{"formula": "baryte (barium sulfate)", "xc": "r2SCAN", "centroid of the Ba-projected phonon DOS [cm-1]": 93, "centroid of the S-projected phonon DOS [cm-1]": 680, "centroid of the O-projected phonon DOS [cm-1]": 492}
{"formula": "YZr2F11", "sg": "Ibam", "xc": "r2SCAN", "centroid of the Y-projected phonon DOS [cm-1]": 196, "centroid of the Zr-projected phonon DOS [cm-1]": 262, "centroid of the F-projected phonon DOS [cm-1]": 291}
{"formula": "orthorhombic Bi2GeS4", "sg": "Pnma", "xc": "r2SCAN+rVV10", "centroid of the Bi-projected phonon DOS [cm-1]": 75, "centroid of the Ge-projected phonon DOS [cm-1]": 111, "centroid of the S-projected phonon DOS [cm-1]": 203}
{"formula": "orthorhombic potassium sulfamate (KNH2SO3)", "sg": "Pbcm", "xc": "r2SCAN", "centroid of the K-projected phonon DOS [cm-1]": 122, "centroid of the N-projected phonon DOS [cm-1]": 613, "centroid of the H-projected phonon DOS [cm-1]": 1732, "centroid of the S-projected phonon DOS [cm-1]": 660, "centroid of the O-projected phonon DOS [cm-1]": 485}
{"formula": "trigonal SrPdAsO6", "sg": "P312", "xc": "r2SCAN", "centroid of the Sr-projected phonon DOS [cm-1]": 121, "centroid of the Pd-projected phonon DOS [cm-1]": 262, "centroid of the As-projected phonon DOS [cm-1]": 257, "centroid of the O-projected phonon DOS [cm-1]": 450}
{"formula": "trigonal scandium(III) telluride (Sc2Te3)", "sg": "P-31c", "xc": "r2SCAN+rVV10", "centroid of the Sc-projected phonon DOS [cm-1]": 186, "centroid of the Te-projected phonon DOS [cm-1]": 102}
{"formula": "rhombohedral CdInSbS", "sg": "R3m", "xc": "r2SCAN+rVV10", "centroid of the Cd-projected phonon DOS [cm-1]": 86, "centroid of the In-projected phonon DOS [cm-1]": 124, "centroid of the Sb-projected phonon DOS [cm-1]": 129, "centroid of the S-projected phonon DOS [cm-1]": 217}
{"formula": "cubic Ba2BiAlO6", "sg": "Fm-3m", "xc": "r2SCAN", "phonon band center [cm-1]": 289, "TD derived from the average phonon frequency [K]": 554, "maximum phonon gap [cm-1]": 26, "zero-point energy correction [meV atom⁻¹]": 53.7, "constant-volume specific heat (Cv, 298 K) [J g⁻¹ K⁻¹]": 0.342}
{"formula": "Rb2(N3)I", "sg": "P4/mbm", "xc": "r2SCAN+rVV10", "centroid of the Rb-projected phonon DOS [cm-1]": 74, "centroid of the N-projected phonon DOS [cm-1]": 615, "centroid of the I-projected phonon DOS [cm-1]": 61}
{"formula": "tetragonal AgCuIn2Te4", "sg": "I-42m", "xc": "r2SCAN+rVV10", "centroid of the Ag-projected phonon DOS [cm-1]": 81, "centroid of the Cu-projected phonon DOS [cm-1]": 125, "centroid of the In-projected phonon DOS [cm-1]": 114, "centroid of the Te-projected phonon DOS [cm-1]": 112}
{"formula": "B2 CoAl", "sg": "Pm-3m", "xc": "r2SCAN", "centroid of the Co-projected phonon DOS [cm-1]": 232, "centroid of the Al-projected phonon DOS [cm-1]": 334}
{"formula": "Ca4Bi2O9", "sg": "P-3c1", "xc": "r2SCAN", "centroid of the Ca-projected phonon DOS [cm-1]": 229, "centroid of the Bi-projected phonon DOS [cm-1]": 150, "centroid of the O-projected phonon DOS [cm-1]": 387}
{"formula": "rhombohedral La2ZnPtO6", "sg": "R-3", "xc": "r2SCAN", "centroid of the La-projected phonon DOS [cm-1]": 123, "centroid of the Zn-projected phonon DOS [cm-1]": 191, "centroid of the Pt-projected phonon DOS [cm-1]": 195, "centroid of the O-projected phonon DOS [cm-1]": 390}
{"formula": "PdAl2", "sg": "Fm-3m", "xc": "r2SCAN", "centroid of the Pd-projected phonon DOS [cm-1]": 135, "centroid of the Al-projected phonon DOS [cm-1]": 243}
{"formula": "tetragonal Fe8Co", "sg": "I4/mmm", "xc": "r2SCAN", "centroid of the Fe-projected phonon DOS [cm-1]": 222, "centroid of the Co-projected phonon DOS [cm-1]": 225}
{"formula": "trigonal SrCoRuO6", "sg": "P312", "xc": "r2SCAN+U", "centroid of the Sr-projected phonon DOS [cm-1]": 116, "centroid of the Co-projected phonon DOS [cm-1]": 335, "centroid of the Ru-projected phonon DOS [cm-1]": 268, "centroid of the O-projected phonon DOS [cm-1]": 450}